## Cu(100) (clean surface), ordered monolayer of the phosphonic acid C6H7O3P (R-PO(OH)2 → RPO3H* + ½ H2, R = phenyl), coverage 5.26 molecules nm⁻², 2 per surface cell
optB88-vdW on rev-vdW-DF2 geometries results
remark: this kind of calculation missed its lab check; such changes were mostly too negative; noisy by about 0.05 eV; a proton has passed between the heads, so the equation gives their average form
work function difference (coated minus uncoated): -1.63 eV

## gaseous NCl2Br, name: bromodichloroamine
CCSD(T)//ωB97X-D3(BJ) results
VIE: 10.17 eV

## CdSe (F-43m), intrinsic stacking fault on (111), repeated every 50 Å
r2SCAN meta-GGA results
remark: not checked against measurements
calculated Eg without the fault: 1.046 eV

## reaction Ru(C6H6)(chd)* → Ru(cyclo[CH2CHCHCHCHCH])(C6H6)* + H* on Ru(0001) precovered with 1.3 chd per nm², 1.59 nm² cell, chd: 1,3-cyclohexadiene
harmonic transition-state theory on optB88-vdW//rev-vdW-DF2 results
remark: the same calculation in rev-vdW-DF2 missed its lab check on clean surfaces' barriers; the search may have missed a lower arrangement of the layer; may be too fast, as any rise to the separated fragments isn't counted
log10 kf(200 °C) in s⁻¹: 5.0
log10 kf(300 °C) in s⁻¹: 6.4
log10 kf(400 °C) in s⁻¹: 7.4

## amorphous SiO2 with 4.1 OH per nm², reaction [C2H3O2]* + HfCl4 → Cl* + [C2H3O2]HfCl3 at a full inhibitor layer of acetic acid (bound by AcOH + OH* → C2H3O2* + H2O; 3.4 per nm²), less one molecule per cell,, 1.45 nm² cell, gas at 10 Pa
transition-state theory on rev-vdW-DF2//r²SCAN+rVV10 results
remark: not checked against measurements; one patch of a glass that a learned potential made; the slab has a lower form; with estimated vibrations
log10 k_fwd (k_fwd in s⁻¹, adsorbed reactant) at 250 °C: -0.6

## Si(100)-(2×1):H with one H on each dimer atom, etch step (*Si)2(*SiH)SiH + CF2(g) → (*Si)(*SiH)SiH-CF2-*Si (CF2 inserting into the Si-Si back bond), lateral cell area of 1.18 nm²
transition-state theory on HSE06-D3(BJ)//r²SCAN+rVV10 results
remark: r2SCAN+rVV10 missed its lab check on barriers
log10 of the rate per vacant site in s⁻¹ for barrier crossing from the gas phase, 1 Torr and 25 °C: -3.5
log10 of the rate per vacant site in s⁻¹ for barrier crossing from the gas phase, 1 Torr and 250 °C: -1.6
log10 of the rate per vacant site in s⁻¹ for barrier crossing from the gas phase, 1 Torr and 600 °C: -0.4
log10 k_ads→TS (s⁻¹) at 25 °C, adsorbed state as reactant: 4.2
log10 k_ads→TS (s⁻¹) at 250 °C, adsorbed state as reactant: 6.9

## wurtzite AlN with 4.17% Ca and 4.17% Zr on the cation sublattice, relaxed lattice parameters and positions (zero stress), one Al₄₄Ca₂Zr₂N₄₈ SQS, no configurational averaging
DFT (PBEsol) results
longitudinal sound velocity v33^D: 9.93 km s⁻¹

## beta-Ga2O3 (C2/m), Au on Ga's site, charge +2, on the Ga site with 6 O at 1.94 to 2.07 Å, atom: Au with 6 O at 1.99 to 2.03 Å, part of the defect
r2SCAN meta-GGA results
ground-state Bader charge of Au: 1.65 e

## charge-compensated Al/Y co-doped polar orthorhombic ZrO₂ (Pca2_1) with Al on 3.12% and Y on 3.12% of cation sites and vacancies on 1.56% of O sites, fully relaxed, one Zr₃₀AlYO₆₃ SQS, lowest unconstrained polarization switching pathway found for 32 f.u.
r²SCAN+rVV10 results
remark: not checked against measurements
polarisation switching barrier: 15.0 meV per formula unit

## LaCu₂ (P6/mmm), structure optimized with r2SCAN
r2SCAN meta-GGA results
specific Sharvin conductance, (0001) plane: 0.508 ×10¹⁵ S/m²
specific Sharvin conductance, (101̄0) plane: 0.691 ×10¹⁵ S/m²
specific Sharvin conductance, (112̄0) plane: 0.717 ×10¹⁵ S/m²
specific Sharvin conductance, (101̄1) plane: 0.647 ×10¹⁵ S/m²

## Ti2Ni-type Hf₂Rh, structure optimized with r2SCAN
r2SCAN meta-GGA results
average Fermi velocity: 2.33 ×10⁵ m/s

## zinc-blende Si₀.₅Ge₀.₅ (F4̄3m), rhenium substituting for silicon, ordered compound, not a random alloy, M_tot(q = +1) = 2 μB, M_tot(q = 0) = 1 μB
HISS results
remark: such barriers missed their lab check, and real ones can be far lower
classical barrier for hole capture at charge state 0 (configuration-coordinate diagram): 0.13 eV
hole capture barrier from Marcus theory (initial charge state 0): 0.10 eV

## non-crystalline HfO₂ with 6.7 surface OH groups per square nanometer, inhibitor layer of hexanethiol (bound by HexSH + OH* → C6H13S* + H2O), 0.8 molecules per nm² in a 1.19 nm² surface cell
r²SCAN+rVV10 results
remark: one patch of a glass that a learned potential made
average sulfur–hafnium distance for the bonds that attach the adsorbate to the surface: 2.69 Å
average Bader charge on each molecule's largest adsorbed fragment: -0.63 e
inhibitor-induced change in the dipole moment of the cell, relative to the uninhibited surface, positive if its positive end points away from the surface: -0.07 e Å

## surface reaction Si₃H₈(ad) → SiH₃SiHSiH₃(ad) + H(ad) on the Si termination of C54-TiSi₂(111) in the presence of 10.3 preadsorbed Cl atoms per nm², simulation cell of 1.36 nm² in the surface plane
harmonic transition-state theory on r²SCAN+rVV10//rev-vdW-DF2 results
remark: the same calculation in rev-vdW-DF2 missed its lab check on clean surfaces' barriers; the surface itself rearranges; the layer rearranges into a lower form than its reference; an adsorbed state may be short-lived; it may split as it lands; the layer has a lower arrangement that the search missed; counts from the reactant's rearranged layer; the top may be too high, as its layer is in a higher form than the reactant's; may include a further rebuilding of the surface
log10 kf(200 °C) in s⁻¹: -11.7
log10 kf(300 °C) in s⁻¹: -7.7
log10 kf(400 °C) in s⁻¹: -4.8

## a single Mo adatom on Ta(110) with Zn in a quarter of its top layer
r²SCAN+rVV10 results
remark: this method missed its lab check on metal adatoms; the added element's arrangement is assumed
adatom binding energy relative to the free atom (negative = bound): -4.765 eV

## dissociation of adsorbed MoI into adsorbed Mo and I on Mo(110) with 14.3 preadsorbed Si atoms per nm², simulation cell of 1.12 nm² in the surface plane
harmonic transition-state theory on r²SCAN+rVV10//rev-vdW-DF2 results
remark: the same calculation in rev-vdW-DF2 missed its lab check on clean surfaces' barriers; the surface itself rearranges; the layer rearranges into a higher form than its reference, and a lower one may exist
base-10 logarithm of the per-site reverse rate constant in s⁻¹ at 300 °C and unit coverages: 12.6

## the aqueous reaction H2O2 + Ti(OH)3(NH2) → NH3 + Ti(OH)3(OOH), undissociated molecules at 1 mol/L in pure water, no explicit solvent
r²SCAN-D4/SMD//B3LYP-D4 results
remark: checked against only a few measurements
Gibbs free energy of reaction at 25 °C: -28.0 kJ/mol

## Cl atom elimination from WOCl₃ upon gas-phase electron capture to leave the WOCl₂⁻ anion
r²SCAN-D4//ωB97X-D3(BJ) results
remark: not checked against measurements
thermochemical threshold Eth(0 K): 2.10 eV

## hydroxylated monoclinic ZrO₂ (1̄11) surface with 4.5 bridging OH/nm², after uptake of 4.5 HCl/nm², lateral cell area of 1.33 nm²
r²SCAN+rVV10 results
remark: a rebuilt layer, which a real surface needn't reach
no. of broken back bonds (whole cell): 6

## vacancy-compensated Dy-doped Pca2₁ ZrO₂, Dy on 6.25% of cation sites and vacancies on 1.56% of O sites, zero stress, single Zr₃₀Dy₂O₆₃ SQS, homogeneous polarization switching via the tetragonal phase
DFT-LDA results
remark: the same calculation in r2SCAN+rVV10 missed its lab check; real films switch at far lower fields
intrinsic switching field from the maximum slope of the energy path, forward: 8.5 MV/cm
Ec (intrinsic, max. path slope, backward): 7.9 MV/cm

## O₂ interstitial in amorphous InGaZnO₄ with a low mass density of 5.53 g cm⁻³, site next to a void, relaxing at q = 0 to triplet O₂ with no O–metal bonds
HSE06 (relaxed in HSE06) results
remark: a learned potential made the glass; not checked against measurements, and a related check on crystals missed; one site in one model; includes a lasting rearrangement of the glass
effective correlation energy U: 0.00 eV

## an adatom of Al on free-standing monolayer GaS
r²SCAN+rVV10 results
remark: not checked against measurements
binding energy of the free neutral atom to the sheet (positive if bound): 0.81 eV

## an isolated pair of neutral F and As atoms, lowest electronic state found
scalar-relativistic r²SCAN results
energy of the next electron configuration found above the lowest at 0.7 Å separation: 0.46 eV

## 4H-SiC, complex formed by chlorine substituting for carbon and boron substituting for carbon, 4H structure, charge state 0, defect point group C1
RPBE at r²SCAN's lattice results
mean separation of the defect's boron atom from 3 neighbouring silicon atoms: 1.890 Å

## amorphous InGaZnO_x (In/Ga/Zn molar ratio 10/1/1), In atom (bonded to 6 O; 2.76 Å from the defect) at interstitial H (charge -1; as H on metal; nearest metals In at 1.8 Å, In at 2.1 Å, In at 2.8 Å, In at 2.8 Å and In at 2.8 Å)
r2SCAN meta-GGA results
remark: such values missed their lab check, which had only other elements; a learned potential made the glass; usually not the lowest form at this charge
C_Q(¹¹⁵In): 165 MHz
EFG tensor asymmetry: 0.88

## amorphous InGaZnO_x (In/Ga/Zn molar ratio 5/1/3), O atom (neighbours Zn at 2.11 Å (which has 4 O), In at 2.12 Å (5 O), Zn at 2.20 Å (5 O), In at 2.32 Å (5 O); 2.54 Å from the defect) at an O vacancy (charge +2; the missing O was bonded to 3 In; nearest metals In at 2.3 Å, In at 2.6 Å, In at 2.6 Å, Zn at 2.9 Å and In at 2.9 Å)
r²SCAN with half a core hole results
remark: such values missed their lab check; a learned potential made the glass
O K-edge absorption onset shift relative to the same atom without the defect: -0.45 eV
defect-induced shift of the same atom's O K-edge absorption centroid: -0.01 eV

## AlH₃ adspecies on the Al termination of Al₃Ta(110)
rev-vdW-DF2 results
remark: this method missed its lab check
energy of adsorption (negative = exothermic): -2.15 eV
formation energy relative to Al(s) and H₂(g): -0.77 eV

## α-AlF3(01-12) with one added AlF3 unit, ligand transfer F* + AlCl2(CH3) → Cl* + AlFCl(CH3), which hands Cl to the added Al atom (originally bonded to 5 F), 1.92 nm² cell
rev-vdW-DF2//r²SCAN+rVV10 results
remark: r2SCAN+rVV10 missed its lab check on barriers; a higher saddle may lie on the way; a lower path may exist; the barrier may be largely the molecule's release from another site
activation energy from the adsorbed state: 2.65 eV
relative energy of the transition state, with the separated reactants as zero: 0.32 eV
ETS − E_products(ads): 1.57 eV
effective activation energy Ea,eff (largest uphill climb from any state to a later one, desorption included): 2.65 eV

## CuCl2(001), ligand transfer Cl* + Zn(C2H5)2 → C2H5* + ZnCl(C2H5), which hands C2H5 to a top Cu atom (originally bonded to 4 Cl), 1.67 nm² cell
RPBE//r²SCAN+rVV10 results
remark: not checked against measurements; a lower magnetic state may exist; its electronic state is in doubt
E_ads of the reactant prior to reaction (more negative = stronger binding): 0.07 eV
ΔE from separated reactants to adsorbed products, prior to desorption: -0.09 eV
energy of reaction from isolated reactants to desorbed products, with the surface in its most stable structure found: -0.60 eV

## SiCl₂N(CH₃)₂ dissociation into N(CH₃)₂ and SiCl₂ on the Si-terminated (011) surface of IrSi (lattice axes b < a < c)
harmonic transition-state theory on optB88-vdW//rev-vdW-DF2 results
remark: the same calculation in rev-vdW-DF2 missed its lab check on barriers
log10 kf(200 °C) in s⁻¹: 8.3
log10 kf(300 °C) in s⁻¹: 9.2
log10 kf(400 °C) in s⁻¹: 9.8
base-10 logarithm of the per-site reverse rate constant in s⁻¹ at 300 °C and unit coverages: 8.7

## amorphous Al2SiO5, one triplet O2 molecule, at one cell's lowest site, centred 2.72 Å from the nearest atom of the undisturbed glass, closest contact O to Al 2.67 Å
r²SCAN+rVV10 results
remark: not checked against measurements; a learned potential made the glass; the search can miss sites where the gas takes an electron or reacts
solution energy (relative to the free gas, negative if bound): -0.31 eV
solution-energy zero-point correction ΔE_ZPE: 0.03 eV

## (0001) surface of fluorinated α-Al₂O₃, 15.3 F atoms/nm², reaction AlI* + F* + SiI4(g) → AlI2* + SiFI3(g) at a top Al atom (originally bonded to 3 O and 3 F), lateral cell area of 1.37 nm²
HSE06-D3(BJ)//r²SCAN+rVV10 results
remark: not checked against measurements
energy change on ligand uptake: 1.40 eV